r2SCAN+D3(BJ) predicts that ZnSn5O6 (space group Pm) has a mean interlayer spacing ⟨d⟩ of 4.776 Å.